formula & symmetry & case & method & remark & result \\
\hline
Al$_4$BSb$_5$ & R3m & - & optB86b-vdW & doubtful: it includes the strain energy of another functional's geometry & formation energy from the elements 0.06 eV per atom \\
Y$_2$GeS & R$\bar{3}$m & - & GGA-PBEsol & - & D(E) averaged from about 0.4 eV below to about 0.4 eV above E$_F$ 0.318 states/eV per atom; highest zone-center phonon frequency of the computed cell 255.2 cm-1 \\
ZrW$_2$Mo$_2$C$_5$ & P3m1 & in the TaW$_2$Mo$_2$C$_5$ lattice & PBEsol+DMFT & - & highest long-lived on-site d-electron moment in the paramagnetic (PM) phase 0.000 μ_B; largest equal-time local magnetic moment of any d shell 1.704 μ_B; mass enhancement m*/m 1.018 \\
Cd$_2$Cu$_5$O$_7$ & R3m & - & MACE-MPA-0 (machine-learned potential) & - & volume 13.0 Å^3/atom \\